Computed values

Cr3Si on Si(111), with segregated In
functional: r2SCAN with HSE06 band edges
remark: this method failed its lab check
E_c − E_F at the interface: 0.37 eV
E_F − E_v at the interface: 0.74 eV

tetragonal TaAs(101)/cubic InSb(110) interface
functional: r2SCAN+rVV10 with HSE06 band edges
remark: this method failed a lab check: a barrier's change between two metals on one substrate
E_c − E_F at the interface: -0.12 eV
E_F − E_v at the interface: 0.21 eV

Hf₂Pd/β-Ga₂O₃(010) contact
functional: r2SCAN with HSE06 band edges
remark: this method failed its lab check
E_c − E_F at the interface: -0.03 eV
E_F − E_v at the interface: 4.22 eV

film of Rh(001) on Na₂O(111) (antifluorite structure)
functional: r2SCAN+rVV10 with HSE06 band edges
E_c − E_F at the interface: 2.55 eV

Nb/H-terminated diamond(110) contact
functional: r2SCAN with HSE06 band edges
remark: this method failed its lab check
E_c − E_F at the interface: 4.69 eV
E_F − E_v at the interface: 0.60 eV

Nb3Ga2 on SiGe(110)
functional: r2SCAN with HSE06 band edges
remark: this method failed its lab check
E_c − E_F at the interface: 0.57 eV
E_F − E_v at the interface: 0.47 eV

cubic HoHg(110)/rhombohedral Ca₂PI(101̄4) interface
functional: r2SCAN+rVV10 with HSE06 band edges
remark: this method failed a lab check: a barrier's change between two metals on one substrate; 4f levels left out
E_c − E_F at the interface: 0.46 eV
E_F − E_v at the interface: 1.86 eV

RuO₂/β-Ga₂O₃(001) contact
functional: r2SCAN with HSE06 band edges
remark: this method failed its lab check
E_c − E_F at the interface: 1.81 eV
E_F − E_v at the interface: 2.38 eV

orthorhombic Co₂Si(001)/cubic CdSe(110) interface
functional: r2SCAN+rVV10 with HSE06 band edges
remark: this method failed a lab check: a barrier's change between two metals on one substrate
E_c − E_F at the interface: -0.27 eV
E_F − E_v at the interface: 1.66 eV

S_Si at the A-type NiSi₂/Si(111) interface, incorporated dose: 1.95x10^14 at/cm2
functional: DFT-HSE06
remark: a lone dopant may differ; an idealized interface; the same calculation in r2SCAN failed its lab check
electron Schottky barrier height: 0.36 eV
hole Schottky barrier height: 0.79 eV

VN(100)/single-layer antimonene contact
functional: r2SCAN+rVV10 with HSE06 band edges
remark: this method failed a lab check: a barrier's change between two contacts, against spectra
E_c − E_F at the interface: 0.441 eV
E_F − E_v at the interface: 1.028 eV

cubic LaMg₂(100)/cubic InP(110) interface
functional: r2SCAN+rVV10 with HSE06 band edges
remark: this method failed a lab check: a barrier's change between two metals on one substrate
E_c − E_F at the interface: 0.15 eV
E_F − E_v at the interface: 1.23 eV